Simulation summary

Compound, Space group, System, Method, Remark, Result
Rh₃Pd, "I4/mmm, No. 139", "neutral V_Pd, 32-atom supercell", MGGAC, -, average DOS within approximately ±0.4 eV of the Fermi level 1.443 states/eV per atom
WGe2, I4/mmm, "Ti substituting for W, 1 in 9", r²SCAN+D3(BJ)-ATM, -, average DOS within approximately ±0.4 eV of the Fermi level 0.268 states/eV per atom
La2RhIn8, Cmmm, "Pb substituting for In (site 1 of 3), 1 in 24", OFR2, -, average DOS within approximately ±0.4 eV of the Fermi level 0.410 states/eV per atom
VHfNbC₃, "P3m1, No. 156", "neutral v_Hf, 24-atom supercell", HSE06, -, average DOS within approximately ±0.4 eV of the Fermi level 0.269 states/eV per atom
LuPdSn, P31m, "Hf substituting for Lu, 1 in 9", HSE06, -, average DOS within approximately ±0.4 eV of the Fermi level 0.281 states/eV per atom
YScRhNi, F-43m, "Zr substituting for Sc, 1 in 8", PBEsol, -, average DOS within approximately ±0.4 eV of the Fermi level 0.642 states/eV per atom
Y₃PtAuAgIn₃, "P3, No. 143", "neutral Ag_In, 27-atom supercell", optPBE-vdW, doubtful, average DOS within approximately ±0.4 eV of the Fermi level 0.495 states/eV per atom
Y₄AsSe₃, "Pm3̄m, No. 221", -, r²SCAN+SOC, -, average DOS within approximately ±0.4 eV of the Fermi level 0.439 states/eV per atom
BaPtN, "P4₂/mmc, No. 131", -, AM05, -, average DOS within approximately ±0.4 eV of the Fermi level 0.304 states/eV per atom
CaCu₂Sb₂O₄Se₂, "I4/mmm, No. 139", "neutral Seᵢ, 44-atom supercell", LDA, -, average DOS within approximately ±0.4 eV of the Fermi level 0.279 states/eV per atom
Ba₂PtCuZn₆, "R3̄m, No. 166", "Cd_Zn, 1 of 18 replaced", r²SCAN, -, average DOS within approximately ±0.4 eV of the Fermi level 0.481 states/eV per atom
AgCu₂AuSn₂, "C2/c, No. 15", "Mg_Ag, 1 of 6 replaced", rVV10, -, average DOS within approximately ±0.4 eV of the Fermi level 0.339 states/eV per atom
Hf₂Ti₃Rh, "R3̄m, No. 166", "neutral V_Hf, 24-atom supercell", HSE06, -, average DOS within approximately ±0.4 eV of the Fermi level 0.924 states/eV per atom
LaZrNi₄Ga₂, "P6̄m2, No. 187", -, r²SCAN+rVV10, -, average DOS within approximately ±0.4 eV of the Fermi level 0.651 states/eV per atom
Hf₂TaSnS₈, "P3m1, No. 156", "La_Hf (site 2 of 2), 1 of 8 replaced", MS0, -, average DOS within approximately ±0.4 eV of the Fermi level 0.264 states/eV per atom
Y2Hf3Zn2, R3m, "Cd substituting for Zn (next to 4 Hf, 4 Y and 3 Zn), 1 in 8", PBEsol, -, average DOS within approximately ±0.4 eV of the Fermi level 0.713 states/eV per atom
TiCr₆P₄, "P6̄m2, No. 187", -, BEEF-vdW, -, average DOS within approximately ±0.4 eV of the Fermi level 1.045 states/eV per atom
SrMgCu2Ga2, C2/m, "Zn substituting for Mg, 1 in 4", PBEsol, -, average DOS within approximately ±0.4 eV of the Fermi level 0.393 states/eV per atom
Nb₄Pt, "Fmmm, No. 69", "neutral Pt_Nb (next to 10 Nb and 4 Pt), 35-atom supercell", r²SCAN+SOC, -, average DOS within approximately ±0.4 eV of the Fermi level 0.932 states/eV per atom
ZrCo4Cu, F-43m, "Pd substituting for Cu, 1 in 4", PBEsol, -, average DOS within approximately ±0.4 eV of the Fermi level 1.231 states/eV per atom; degree of spin polarisation around E_F -59.44 %; total spin moment m_s of the cell 18.39 μ_B; largest single-site spin moment (m_max) 1.275 μ_B
In₃Cu₂Co₂Sb₃, "P3m1, No. 156", "Ga_Co (next to 1 Cu, 1 In and 6 Sb), 1 of 6 replaced", BLYP, -, average DOS within approximately ±0.4 eV of the Fermi level 0.513 states/eV per atom
Nb₆Mo₅Al, "C2/m, No. 12", "neutral V_Nb (next to 1 Al, 7 Mo and 6 Nb), 24-atom supercell", OFR2, -, average DOS within approximately ±0.4 eV of the Fermi level 0.796 states/eV per atom
LaPtSi₂, "C2/c, No. 15", -, r²SCAN, -, average DOS within approximately ±0.4 eV of the Fermi level 0.344 states/eV per atom
rock-salt HfC, Fm-3m, "Pd substituting for Hf, 6.25% Pd", r²SCAN, -, average DOS within approximately ±0.4 eV of the Fermi level 0.139 states/eV per atom